Computed values

rev-vdW-DF2 predicts that the band of the antisymmetric Si-O stretch of O bonded to La and two Si (one mode per cell) at the reacting site after the step La-O-H* + HfCl4 → La-O-HfCl3* + HCl (earlier: LaCp3 binds at O-H and loses Cp as CpH, then H2O replaces the grafted group's Cp with OH, releasing CpH (twice)) on α-cristobalite SiO2(101) with 4.9 single silanols per nm² (1.6 nm² cell) (remark: such values missed their lab check in r2SCAN+rVV10; the product may have lower forms) has an ω_harm of 1023 1/cm.